rev-vdW-DF2 predicts that the reaction Ir(C2H4)2(Cp)* → Ir(C2H4)(Cp)* + C2H4* on Si-terminated IrSi(011) (axes b < a < c) (remark: this method puts whole depositions too far uphill) has a reaction energy with each species adsorbed separately of -0.96 eV.

HSE06 on r2SCAN geometries predicts that an O atom (bonded to 3 In and 1 Zn; 2.70 Å from the defect) at an O vacancy holding one H (charge -1; as H on metal; the missing O was bonded to 2 In, 1 Ga and 1 Zn; nearest metals Zn at 2.0 Å, Ga at 2.1 Å, In at 2.3 Å, In at 2.5 Å and In at 3.2 Å) in amorphous phase of In-Ga-Zn-O with 3:1:1 cation stoichiometry (remark: such values missed their lab check; a learned potential made the glass; it may ionize in a larger cell; metals trap two of the electrons, and in HSE06 such forms are almost never as stable as charge +1) has a C_Q(¹⁷O) of -2.77 MHz.

LAK ΔSCF on r2SCAN geometries gives a Zn atom (neighbours O at 2.03, 2.07, 2.19 and 2.21 Å; H at 1.65 Å; nearest metal Zn at 3.07 Å; 1.65 Å from the defect) at two interstitial H from a split H2 (charge 0; as one H on metal and a hydroxyl; the metals nearest to either H are Zn at 1.6 Å, Zn at 2.4 Å, In at 2.5 Å, Zn at 2.6 Å and In at 2.7 Å) in amorphous ternary oxide containing indium and zinc in a mole ratio of 2 to 1 (remark: not checked against measurements; a learned potential made the glass) a Zn 2p core-level binding energy shift relative to the Zn average in the defect-free film of 0.05 eV.

G0W0@ωB97X-D3(BJ)//ωB97X-D3(BJ) gives gaseous SiH2(AsH3) (name: (arsine)dihydridosilicon) (remark: not checked against measurements) a vertical ionization energy from occupied level 6 (counted from the HOMO, degenerate levels as one) of 22.1 eV.

r2SCAN ΔSCF on r2SCAN+rVV10 geometries predicts that a surface Hf atom (bonded to 3 O and 4 F, and to N of the adsorbate; 2.0 Å below the adsorbate-free surface's top heavy atom) beside intact adsorbed HNMe2 on fluorinated m-HfO2(-111) at a coverage of 18.3 F atoms nm⁻² (θ = 0.76 nm⁻²) (remark: its lab check passed, but had no case like this; the surface is metastable, as it has a lower form; its calibration, in a metal, may not carry over; a bond of the surface opens; less sure for a transition metal in a compound) has a binding energy Eb of the hafnium 4f7/2 level with respect to the vacuum level of the surface without adsorbates (calibrated to one measured line) of 24.78 eV.

r2SCAN molecular dynamics predicts that one impact of a neutral 15 eV Ar atom on p(2×2)-reconstructed Si(100) (initially bare, buckled dimers) after an uptake of 10.2 Cl atoms nm⁻² (incident along the surface normal, impact point 0.1 Å from the centre of the widest gap among the topmost atoms, path 0.29 Å from Cl at 1.1 Å below the top and 0.60 Å from Si at 3.0 Å below the top, substrate at 0 K, depths relative to the highest host atom, positive downward) (remark: one trajectory, not a mean) has a distance from the projectile to the nearest atom at 89.6 fs of 3.06 angstrom, a distance from the projectile to the nearest atom at 128.6 fs of 3.11 angstrom, a distance from the projectile to the nearest atom at 206.6 fs of 3.91 angstrom, a distance from the projectile to the nearest atom at 284.6 fs of 3.38 angstrom, a distance from the projectile to the nearest atom at 323.6 fs of 3.37 angstrom and a distance from the projectile to the nearest atom at 407.6 fs of 4.01 angstrom.

optB88-vdW//rev-vdW-DF2 gives BH3(ads) → BH2(ads) + H(ads) on Ir(211) at a B precoverage of 3.7 nm⁻² (cell cross-section 1.09 nm^2) (remark: the same calculation in rev-vdW-DF2 missed its lab check on clean surfaces' barriers; no saddle was found on the path; the top lies below the separated reactants or products) a maximum energy along the proposed reaction path, relative to the gas-phase reactant of -2.68 eV.

r2SCAN+rVV10 predicts that the reaction N2H4(g) + H* → N2H3* + H2(g) (exchange with a surface group; the molecule's H atom bonds to the surface group's H atom, and the rest of the molecule stays on the surface) at a surface Ga atom on H-covered GaN(0001) (H on three top atoms in four, 1.05 nm² cell) (remark: not checked against measurements) has an E_ads before reaction (negative = bound) of -1.92 eV, an overall reaction energy, from separated reactants to separated products of -1.34 eV, a reaction energy ΔE, separated reactants → adsorbed products (before desorption) of -1.55 eV and an energy cost of desorbing the gaseous product from the surface of 0.22 eV.